crystal  space group  functional  computed bandgap [eV]
Hf₄Al₂CF  P-3m1  r²SCAN+rVV10  0.00